| formula | space group | system | method | result | observed |
|---|---|---|---|---|---|
| tetragonal NaAlSiO4 | I-4, tetragonal | - | r2SCAN | volumetric mass density 2.54 g cm⁻³; energy relative to competing phases 6 meV per atom; cohesive energy per atom 5.93 eV per atom | NaAlSiO4 (low carnegieite, triclinic): density = 2.51 g/cm³ (293 K) |
| tetragonal lanthanum cobalt palladium phosphide La2Co2PdP4 | P-4m2, tetragonal | - | r2SCAN | volumetric mass density 6.63 g cm⁻³; energy relative to competing phases 60 meV per atom; cohesive energy per atom 4.93 eV per atom; density of states at the Fermi energy 0.34 per eV per atom | - |
| PbMgSiO4 | Cc | - | PBE | volumetric mass density 5.09 g cm⁻³; energy relative to competing phases 5 meV per atom; cohesive energy per atom 5.40 eV per atom | - |
| hexagonal yttrium ruthenium aluminum germanide Y3RuAl3Ge2 | P-62m, hexagonal | - | PBE | volumetric mass density 5.49 g cm⁻³; energy relative to competing phases -24 meV per atom; cohesive energy per atom 4.92 eV per atom; density of states at the Fermi energy 0.35 per eV per atom | - |
| monoclinic rubidium iron fluoride RbFeF3 | C2/m, monoclinic | - | r2SCAN+rVV10 | volumetric mass density 4.47 g cm⁻³; energy relative to competing phases 31 meV per atom; cohesive energy per atom 4.37 eV per atom | - |
| Li5Fe3Si2O10 | P-1 | - | r2SCAN+U | volumetric mass density 4.12 g cm⁻³ | - |
| orthorhombic Mn2OCl2 | Fddd, orthorhombic | - | r2SCAN+U | volumetric mass density 3.57 g cm⁻³ | - |
| MnAl2 | I4/mmm | no spin | r2SCAN | volumetric mass density 4.66 g cm⁻³; cohesive energy per atom 3.53 eV per atom; density of states at the Fermi energy 2.24 per eV per atom | - |
| monoclinic iron oxide Fe11O16 | C2, monoclinic | - | r2SCAN+U | volumetric mass density 4.84 g cm⁻³; energy relative to competing phases 51 meV per atom | - |
| orthorhombic Zr2IBr5 | Amm2, orthorhombic | - | r2SCAN+rVV10 | volumetric mass density 4.55 g cm⁻³; cohesive energy per atom 4.11 eV per atom | - |
| Na4Fe2O5 | C2/m | - | r2SCAN | volumetric mass density 3.09 g cm⁻³; energy relative to competing phases 134 meV per atom; cohesive energy per atom 4.11 eV per atom | - |
| orthorhombic silver magnesium fluoride Ag2MgF4 | Pbam, orthorhombic | - | PBE | volumetric mass density 5.31 g cm⁻³; energy relative to competing phases 5 meV per atom; cohesive energy per atom 3.63 eV per atom | - |
| cubic titanium phosphide Ti4P3 | I-43d, cubic | - | PBE | volumetric mass density 4.62 g cm⁻³; energy relative to competing phases 21 meV per atom; cohesive energy per atom 5.69 eV per atom; density of states at the Fermi energy 0.67 per eV per atom | density = 4.615 g/cm³ (X-ray) |
| UO2Cl | Cmcm | - | r2SCAN+rVV10 | volumetric mass density 6.64 g cm⁻³; cohesive energy per atom 6.35 eV per atom | - |
| rhombohedral BiMnSe2Br | R3m, rhombohedral | - | r2SCAN+rVV10 | volumetric mass density 6.25 g cm⁻³; energy relative to competing phases 24 meV per atom; cohesive energy per atom 3.33 eV per atom | - |
| Ru2P2SeS | P21 | - | r2SCAN | volumetric mass density 6.51 g cm⁻³; energy relative to competing phases 15 meV per atom; cohesive energy per atom 4.86 eV per atom | - |
| trigonal AlB3O6 (aluminium metaborate) | P-31m, trigonal | - | r2SCAN+rVV10 | volumetric mass density 3.44 g cm⁻³; energy relative to competing phases 203 meV per atom; cohesive energy per atom 6.57 eV per atom | - |
| tetragonal potassium cobalt hydride K2CoH7 | P4_2nm, tetragonal | - | r2SCAN | volumetric mass density 1.87 g cm⁻³; energy relative to competing phases -17 meV per atom; cohesive energy per atom 2.51 eV per atom | - |
| KCl (muriate of potash) | - | - | r2SCAN+rVV10 | volumetric mass density 2.04 g cm⁻³; cohesive energy per atom 3.41 eV per atom | density = 1.989 g/cm³ (NaCl structure, 298 K, X-ray density, X-ray diffraction), cohesive energy = 656 kJ/mol (heats of formation) |
| La4Cu2O4S3 | I4/mmm | - | r2SCAN+rVV10 | volumetric mass density 6.07 g cm⁻³; energy relative to competing phases 29 meV per atom; cohesive energy per atom 6.26 eV per atom | - |
| HfOsB | Pnma | - | PBE | volumetric mass density 15.60 g cm⁻³; energy relative to competing phases 186 meV per atom; cohesive energy per atom 7.56 eV per atom; density of states at the Fermi energy 0.20 per eV per atom | - |
| PbFCl-type calcium chlorofluoride | - | - | r2SCAN+rVV10 | volumetric mass density 3.11 g cm⁻³; energy relative to competing phases -44 meV per atom; cohesive energy per atom 5.07 eV per atom | - |
| triclinic Li2V(PO4)F2 | P1, triclinic | - | r2SCAN+U | volumetric mass density 3.39 g cm⁻³; energy relative to competing phases 35 meV per atom | - |
| monoclinic vanadium rhodium germanide VRh3Ge4 | Pm, monoclinic | - | r2SCAN | volumetric mass density 8.85 g cm⁻³; energy relative to competing phases 77 meV per atom; cohesive energy per atom 4.99 eV per atom; density of states at the Fermi energy 0.39 per eV per atom | - |
| trigonal manganese chromium niobium oxide MnCrNbO6 | P312, trigonal | - | r2SCAN+rVV10 | volumetric mass density 5.53 g cm⁻³; energy relative to competing phases 118 meV per atom; cohesive energy per atom 5.87 eV per atom | - |
| beta-plumbous oxide | Pbcm, orthorhombic | - | r2SCAN+rVV10 | volumetric mass density 9.64 g cm⁻³; energy relative to competing phases -193 meV per atom; cohesive energy per atom 4.24 eV per atom | density = 9.64 g/cm³ (massicot (orthorhombic)), cohesive energy = 3.4134 eV per atom (yellow, 0 K) |
| orthorhombic cerium platinum germanide Ce2Pt3Ge5 | Ibam, orthorhombic | - | r2SCAN | volumetric mass density 10.57 g cm⁻³; energy relative to competing phases 1 meV per atom; cohesive energy per atom 5.33 eV per atom; density of states at the Fermi energy 0.36 per eV per atom | - |
| rhombohedral scandium rhodium oxide ScRhO3 | R3c, rhombohedral | - | vdW-DF-cx | volumetric mass density 5.91 g cm⁻³; energy relative to competing phases 34 meV per atom | - |
| α-Sr2CrO4 | I4/mmm | - | r2SCAN+rVV10 | volumetric mass density 5.43 g cm⁻³; energy relative to competing phases -19 meV per atom; cohesive energy per atom 5.60 eV per atom; density of states at the Fermi energy 0.22 per eV per atom | - |
| trigonal BaCaSiO4 | P3, trigonal | - | r2SCAN | volumetric mass density 4.39 g cm⁻³; energy relative to competing phases 24 meV per atom; cohesive energy per atom 6.16 eV per atom | - |
| orthorhombic LaSCl (lanthanum sulfochloride) | Pnma, orthorhombic | - | PBE | volumetric mass density 4.72 g cm⁻³; energy relative to competing phases 78 meV per atom; cohesive energy per atom 5.18 eV per atom | LaSCl (orthorhombic, α-CeSI type, Pbca): density = 4.16 g/cm³ (X-ray density, X-ray powder diffraction) |
| orthorhombic Y2Co2Ga intermetallic | Immm, orthorhombic | NM calculation | r2SCAN | volumetric mass density 6.70 g cm⁻³; cohesive energy per atom 4.37 eV per atom; density of states at the Fermi energy 0.897 per eV per atom | - |